DFT results

Crystal	System	Functional	Remark	¹⁷O quadrupole coupling constant (C_Q) [MHz]
amorphous InGaZnO4 of low density (5.53 g/cm³)	O atom (bonded to 3 In and 1 Ga; 2.75 Å from the defect) at an O vacancy holding one H (charge +1; as H on metal; the missing O was bonded to 2 In, 1 Ga and 1 Zn; nearest metals Ga at 1.8 Å, In at 2.2 Å, In at 2.6 Å, Zn at 3.6 Å and Zn at 3.7 Å)	HSE06 on r2SCAN geometries	such values missed their lab check; a learned potential made the glass; includes a lasting rearrangement of the glass	-2.70